Calculated properties

CoPd2Zn3 (space group P4/mmm, tetragonal) was studied in DFT (r2SCAN), where its net moment equals 0.00 μB per atom.
Within r2SCAN+rVV10, Mn3S4 (space group P-1, triclinic) is found to have a net moment of 0.00 μB per atom.
Within DFT (r2SCAN), Ti5Co8Rh2In5 (space group I4/m) is found to have a net moment of 0.00 μB per atom.
Mo(N3)2 (space group P-3m1, trigonal) was studied in DFT (PBEsol), where its net moment equals 0.00 μB per atom.
Within DFT (r2SCAN), La2NbO4 (space group P2/m, monoclinic) is found to have a net moment of 0.00 μB per atom.
Within r2SCAN+rVV10, YScTe3 (space group Fdd2, orthorhombic) is found to have a net moment of 0.00 μB per atom.
Within r2SCAN+rVV10, NbRuWTe6 (space group P-1, triclinic) is found to have a net moment of 0.00 μB per atom.
Within DFT (r2SCAN), K4BN2Cl (space group P321, trigonal) is found to have a net moment of 0.00 μB per atom.